Computed values

[DFT-r2SCAN] excess boron atom in a-Al60Ti40, in one cell, at the highest saddle of the easiest endless path, with nearby atoms Ti 2.08, Al 2.10, Al 2.13, Ti 2.14, Ti 2.14 Å away (remark: a learned potential made the glass): approximate partial atomic volume of boron = 10.8 Å^3, Δμ_cell from adding B = -1.93 μB, largest displacement of any host atom (here Ti) = 0.61 angstrom